Calculated properties

RuBr3 (space group P63/mcm) was studied in rev-vdW-DF2 (remark: has imaginary modes; open d shells are described poorly without a U), where its shortest Br-Ru distance equals 2.505 Å and its shortest Ru-Ru distance equals 2.911 Å.